{"compound": "monoclinic Zn3NiTe5", "space_group": "Cm, No. 8", "method": "r2SCAN+rVV10", "density [g/cm³]": 6.32, "energy above competing phases [meV/atom]": 60, "cohesive energy [eV/atom]": 2.88}
{"compound": "Hf2GeO6", "space_group": "P-31c", "method": "r2SCAN meta-GGA", "density [g/cm³]": 8.58, "energy above competing phases [meV/atom]": 136, "cohesive energy [eV/atom]": 6.76}
{"compound": "orthorhombic Lu2TiO5", "space_group": "Pnma, No. 62", "method": "r2SCAN+U", "density [g/cm³]": 7.75}
{"compound": "In2SiO3", "space_group": "C2/m", "method": "r2SCAN meta-GGA", "density [g/cm³]": 4.19, "energy above competing phases [meV/atom]": 116, "cohesive energy [eV/atom]": 4.92}